Formula, Space group, System, Method, Result
MgTiAu4, Cmmm, "(010) surface, 12.9 Å film", r2SCAN, mean distance to the nearest neighbour 2.783 Å; shortest distance between two atoms 2.759 Å
ZrNi2Si2, I4/mmm, "(100) surface, 5.6 Å film", r2SCAN, mean distance to the nearest neighbour 2.330 Å; distance between the film's outermost nuclei 4.166 Å; shortest distance between two atoms 2.186 Å
intermetallic SrTl, No. 221, "(110) surface plane, 14.2 Å thick film", r2SCAN, mean distance to the nearest neighbour 3.487 Å; distance between the film's outermost nuclei 11.64 Å; shortest distance between two atoms 3.480 Å
intermetallic Sr2InSn, No. 11, "(100) surface plane, 18.7 Å thick film", r2SCAN, mean distance to the nearest neighbour 3.189 Å; distance between the film's outermost nuclei 16.87 Å; shortest distance between two atoms 2.905 Å
intermetallic TiPtAu, No. 107, "(110) surface plane, 4.7 Å thick film", r2SCAN, mean distance to the nearest neighbour 2.552 Å; distance between the film's outermost nuclei 2.643 Å; shortest distance between two atoms 2.464 Å
AgSr2O2Br, No. 166, "(11-20) surface plane, 4.0 Å thick film", HSE06, mean distance to the nearest neighbour 2.281 Å; distance between the film's outermost nuclei 2.418 Å; shortest distance between two atoms 2.020 Å
intermetallic Ag5Al2, No. 139, "(110) surface plane, 6.5 Å thick film", r2SCAN, mean distance to the nearest neighbour 2.712 Å; distance between the film's outermost nuclei 4.441 Å; shortest distance between two atoms 2.678 Å
Cd3MgSSe3, No. 8, "(010) surface plane, 8.5 Å thick film", HSE06, mean distance to the nearest neighbour 2.525 Å; distance between the film's outermost nuclei 6.992 Å; shortest distance between two atoms 2.375 Å
Ag2GeS3, Imm2, "(100) surface, 3.8 Å film", HSE06, mean distance to the nearest neighbour 2.246 Å; distance between the film's outermost nuclei 2.424 Å; shortest distance between two atoms 2.120 Å
NbRu5Si4, P4/mmm, "(110) surface, 6.2 Å film", r2SCAN, mean distance to the nearest neighbour 2.506 Å; distance between the film's outermost nuclei 4.666 Å; shortest distance between two atoms 2.457 Å
silver gold vanadium sulfide Ag2AuVS4, No. 121, "(100) surface plane, 11.1 Å thick film", PBEsol, mean distance to the nearest neighbour 2.255 Å; distance between the film's outermost nuclei 11.45 Å; shortest distance between two atoms 2.099 Å
Ta2CoSi2, C2/m, "(100) surface, 16.8 Å film", r2SCAN, mean distance to the nearest neighbour 2.386 Å; distance between the film's outermost nuclei 16.27 Å; shortest distance between two atoms 2.165 Å